Ag1 C2 N3 (No. 62); GW (G₀W₀@PBE); calculated bandgap energy 5.43 eV
Nb1 S3 Te1 Zr1 (No. 156); rVV10; N(E) within ~0.2 eV of EF 0.575 states/eV per atom; polycrystalline shear modulus in the Voigt-Reuss-Hill approximation 24.75 GPa; aggregate Young's modulus Y (VRH) 61.49 GPa; elastic stiffness c11 121.8 GPa; elastic stiffness c12 28.03 GPa; elastic stiffness c13 12.16 GPa
Hf1 K2 Pb1 Te4 (No. 10); r2SCAN+rVV10; volume 34.5 Å³/atom
Cu1 Ru2 Ta1 (No. 119); rev-vdW-DF2; N(E) within ~0.2 eV of EF 1.275 states/eV per atom; mean Fermi velocity ⟨vF⟩ 2.158 10⁵ m/s
MnP-type PtGe, under biaxial strain of -1.5% in the (001) plane; r2SCAN+D3(BJ)-ATM; N(E) within ~0.2 eV of EF 0.250 states/eV per atom; strain energy Es 5.907 meV/atom; direction-averaged in-plane stress σip (positive for tension) -3.852 GPa
GdIr2Ga2 (I4/mmm), +1% uniaxial strain along [001]; MS-B86bl; net spin moment 1.44 μB per atom
F2 Xe1 (No. 139), under an applied pressure of 2 GPa; PET-OMAD-S+D3(BJ) (machine-learned potential) (remark: without LO-TO splitting); highest optical phonon frequency at Γ 486 cm⁻¹
Sc5C3N (P63mc), +4.5% shear strain between [0001] and [1-100]; SOGGA (remark: doubtful: differences from other cells or methods may come from unequal k-meshes, smearings or other settings); lowest optical phonon frequency at Γ (imaginary shown as negative) 33.08 cm⁻¹
Al1 In3 P3 Sb1 (No. 160), fixed In3AlAs3Sb cell; MACE-MPA-0 (machine-learned potential) (remark: without LO-TO splitting); highest optical phonon frequency at Γ 310 cm⁻¹
C2 Hf2 Nb1 Ti1 (No. 6); r2SCAN; ⟨dNN⟩ (Hf site, 3-fold coordination) 2.263 angstrom
Ba2SiO4 (Fddd), on the lattice of Sr2SiO4; HSE06; calculated bandgap energy 6.09 eV
Mo2 Ta1 Zr1 (No. 225), fixed ZrTaNb2 cell; optB88-vdW; calculated bandgap energy 0.00 eV